crystal; system; functional; mean length of the bonds involved in the stretch [Å]
α-cristobalite SiO2(101) slab bearing 4.9 single silanols (≡Si-OH) per square nanometer of surface; "band of the Si-O stretch of OH bonded to Si (mixed with the bend of OH bonded to Si; motion of the slab's own bonds; 6 modes per cell) at the reacting site before the step Mo(CO)6 → Mo(CO)5* + CO, in-plane cell area of 1.6 nm²"; rev-vdW-DF2; 1.645